DFT results

r²SCAN+rVV10 gives PbSn3Se4 (space group Pm-3m) a D_calc of 6.67 g/cc, an E_hull (compound itself excluded from the hull) of 37 meV/atom, a cohesive energy (E_coh) of 3.53 eV atom⁻¹ and an electronic DOS g(EF) of 0.01 per eV per atom.
HSE06 predicts that HgP2 (space group P63/mmc) has a theoretical smallest direct gap of 0.51 eV and a theoretical energy gap including spin-orbit interaction of 0.34 eV.
r²SCAN+rVV10 predicts that rhombohedral ordered LaSb0.8P0.2 (space group #160) has a net spin moment of 0.0 μ_B/atom.
r2SCAN gives cubic zinc(II) sulfide (space group #205) a net spin moment of 0.0 μ_B/atom.
r²SCAN+U with spin-orbit coupling gives orthorhombic FeO3 (space group #23) a canting angle of 0.44 degrees and a net canted moment per magnetic ion of 0.036 μB.
r2SCAN gives rhombohedral CdK4SbAs (space group #160) a formation enthalpy of -0.6 eV atom⁻¹.
r²SCAN+rVV10 gives monoclinic GaHF4 (space group #9) a formation enthalpy of -2.5 eV atom⁻¹.
DD-RSH-CAM with spin-orbit coupling gives hexagonal strontium carbonate (space group #189) a theoretical energy gap of 8.1 eV.
G0W0 with spin-orbit coupling predicts that AlSI (space group Pca21) has a theoretical energy gap of 4.9 eV.
r2SCAN gives monoclinic Ru5Mg (space group #12) a formation enthalpy of 0.0 eV atom⁻¹.
r2SCAN predicts that Sr3TaO5 (space group Cm) has a D_calc of 6.11 g/cc, an E_hull (compound itself excluded from the hull) of 97 meV/atom and a cohesive energy (E_coh) of 6.08 eV atom⁻¹.
r2SCAN predicts that tetragonal Al3MnGe (space group #139) has a formation enthalpy of 0.0 eV atom⁻¹.
r2SCAN gives the (110) surface of Fe5Si3 (space group I4/mcm) a workfunction of 4.8 eV.
r2SCAN gives hexagonal MnNbB (space group #189) an incompressibility of 286 GPa.
r2SCAN gives orthorhombic Hf2AlO3 (space group #63) a D_calc of 7.94 g/cc, an E_hull (compound itself excluded from the hull) of 88 meV/atom, a cohesive energy (E_coh) of 7.03 eV atom⁻¹ and an electronic DOS g(EF) of 0.11 per eV per atom.
r2SCAN gives tetragonal TaHf2InO8 (space group #121) a formation enthalpy of -3.1 eV atom⁻¹.
r2SCAN gives tetragonal Ni9Hf2Ge (space group #123) a formation enthalpy of -0.4 eV atom⁻¹.
r²SCAN+rVV10 gives HfO(CO3) (space group P-1) a net spin moment of 0.0 μ_B/atom.
r2SCAN gives Cu2HfO4 (space group I41/a) a D_calc of 8.72 g/cc, an E_hull (compound itself excluded from the hull) of 49 meV/atom and a cohesive energy (E_coh) of 5.67 eV atom⁻¹.
r2SCAN predicts that orthorhombic In2CuGeO6 (space group #57) has a V/N of 12 Å^3/atom.
r2SCAN gives monoclinic VTi2Li2N5 (space group #8) a V/N of 9 Å^3/atom.
r2SCAN predicts that tetragonal Ga2Co2Mn2YGe2 (space group #107) (remark: the magnetic order is undecided) has a net spin moment of 0.2 μ_B/atom.
r²SCAN+U gives tetragonal manganese(IV) oxide (space group #141) an incompressibility of 192 GPa. In experiments on MnO2 (pyrolusite, P42/mnm), the bulk modulus is 260 GPa (isothermal).
r²SCAN+rVV10 predicts that monoclinic Au2CoTe5 (space group #11) has a D_calc of 9.16 g/cc, an E_hull (compound itself excluded from the hull) of 54 meV/atom, a cohesive energy (E_coh) of 3.21 eV atom⁻¹ and an electronic DOS g(EF) of 0.38 per eV per atom.
r²SCAN+rVV10 predicts that ZnNiSb2S5 (space group Pbcm) has a net spin moment of 0.0 μ_B/atom.
r2SCAN gives KGaTe2 (space group I4/mcm) a formation enthalpy of -0.8 eV atom⁻¹.
r2SCAN gives Pd3InSi4 (space group R-3m) a net spin moment of 0.0 μ_B/atom.
r2SCAN gives tetragonal ZnV2Si3 (space group #123) a formation enthalpy of 0.0 eV atom⁻¹.
r2SCAN gives tetragonal Co2FeHf3N (space group #99) (remark: the magnetic order is undecided) a net spin moment of 0.0 μ_B/atom.
r2SCAN gives full-Heusler VRu2Si a formation enthalpy of -0.6 eV atom⁻¹.
constrained RPA (on r²SCAN's bands without spin) gives Ba2Sr5Ta4V2O21 (space group R32) an on-site exchange interaction J of the frontier d bands in the constrained random-phase approximation of 0.41 eV, an energy needed to transfer an electron from one ion to another, normalized by its orbitals' broadening from hopping of 1.30, a correlation strength U/W of the frontier d bands from constrained RPA of 2.52 and a cRPA Hubbard U for the frontier d bands of 3.4 eV.
r2SCAN gives the (001) surface of orthorhombic ordered Ba0.5Sr0.5ZrO3 (space group #65) an E_surf of 1.2 J/m^2.